DFT results

Q: What does r2SCAN+U give for monoclinic O8RbV2W [C2/m]?
A: The ΔEf is -2.33 eV/atom.

Task: estimate the r2SCAN meta-GGA result for La2RhPd3Al4 [P-4m2].
Answer: ε2 at 0.5 eV excluding the intraband (Drude) term 87, ε2 at 0.75 eV excluding the intraband (Drude) term 56, ε2 at 1 eV excluding the intraband (Drude) term 39, ε2 at 1.25 eV excluding the intraband (Drude) term 25, ε2 at 1.5 eV excluding the intraband (Drude) term 18 and ε2 at 2 eV excluding the intraband (Drude) term 15

Q: What does r2SCAN meta-GGA give for LaHgO2Br [P21/m]?
A: The calculated lowest direct bandgap is 3.05 eV and the calculated energy gap including spin-orbit interaction is 2.95 eV.

Task: estimate the r2SCAN meta-GGA result for tetragonal RuTa2Ti [I4/mmm].
Answer: ρλ product along the least favorable axis 24.8 ×10⁻¹⁶ Ω m²

Task: estimate the r2SCAN meta-GGA result for tetragonal Al6LaNi [P4/mmm].
Answer: ε′(633 nm) 2.3 and dielectric loss factor ε″ at 633 nm wavelength 24

Q: What does r2SCAN+rVV10 give for C16H10N4O2 [P-1]?
A: The N 2p PDOS per atom integrated over occupied states is 3.2 and the occupied N 2p band centre relative to the VBM is -4.85 eV.

Q: What does r2SCAN meta-GGA give for rhombohedral Co3Sn2Zr2 [R3m] (remark: metallic, and in good metals electrons carry most of the heat)?
A: The B/G is 1.79, the longitudinal sound velocity is 5.28 km/s, the shear-wave speed cs is 2.99 km/s, the mean sound velocity vm is 3.33 km/s, the Debye temperature is 386 K and the theoretical minimum κL is 0.95 W m⁻¹ K⁻¹.

Task: estimate the r2SCAN meta-GGA result for orthorhombic BaCaZn2 [Pmc2_1].
Answer: ΔEf -0.19 eV/atom

Task: estimate the r2SCAN+U result for MnAl2WO8 [Cmmm].
Answer: ΔEf -2.57 eV/atom

Task: estimate the r2SCAN meta-GGA result for orthorhombic Mg4Pd2Rh [Cmmm].
Answer: lightness in the CIE L*a*b* color space 84, CIELAB a* -1, yellowness (b*) 7 and C* 7

Task: estimate the HSE06 hybrid DFT result for rhombohedral C2LiLuO6 [R-3].
Answer: calculated bandgap energy 6.57 eV

Task: estimate the r2SCAN meta-GGA result for trigonal BaCaCu2Si2 [P-3m1].
Answer: dip position in the reflection spectrum 400 nm and reflectance at the dip 20 %

Q: What does r2SCAN meta-GGA give for monoclinic CrNi3P4 [Pm]?
A: The plasma frequency ωp is 2.69 eV, the Fermi-surface rms average of vF is 3.13 ×10⁵ m/s, the electrical resistivity times electron MFP is 23.2 ×10⁻¹⁶ Ω m², the minimum plasma frequency is 2.08 eV, the Drude plasma energy (maximum over directions) is 3.21 eV and the ρλ product along the best axis is 17.3 ×10⁻¹⁶ Ω m².

Q: What does HSE06 hybrid DFT give for monoclinic Cl6HIrRb [Pm]?
A: The calculated bandgap energy is 1.45 eV.

Task: estimate the r2SCAN meta-GGA result for tetragonal PdPtRhW [P4mm].
Answer: W 5d PDOS per atom integrated over occupied states 4.8, occupied W 5d band centre relative to EF -3.43 eV, Rh 4d PDOS per atom integrated over occupied states 8.2, occupied Rh 4d band centre relative to EF -3.01 eV, Pd 4d PDOS per atom integrated over occupied states 9.3 and occupied Pd 4d band centre relative to EF -2.64 eV

Task: estimate the r2SCAN meta-GGA result for tetragonal GaIrNiTa [I-4m2].
Answer: Ga 4s PDOS per atom integrated over occupied states 1.1, occupied Ga 4s band centre relative to EF -8.09 eV, Ga 4p PDOS per atom integrated over occupied states 2.6 and occupied Ga 4p band centre relative to EF -4.27 eV